## TS for inward diffusion of N at Rh(111), N coverage 5.3 nm⁻² (3 per cell), least strongly bound atom between its lowest-energy surface and subsurface (depth ≤ 2.15 Å) sites, others stay on the surface
rev-vdW-DF2 results
largest displacement of a host atom (in the cell, from all its N atoms together): 1.16 Å
strain energy of the host lattice (in the cell, from all its N atoms together): 2.20 eV